Within DFT-r2SCAN, tetragonal Ni₂Y₃B₂N₃ [I4/mmm] is found to have a CIELAB lightness of 61, a CIELAB a* (+ red, − green) of 0.00, a b* (CIELAB color) of 2 and a CIE 1976 a,b chroma of 2. orthorhombic Au₅Ag₂Pt [Pbam] was studied in DFT-r2SCAN, where its CIELAB lightness equals 82, its CIELAB a* (+ red, − green) equals 2, its b* (CIELAB color) equals 7 and its CIE 1976 a,b chroma equals 7.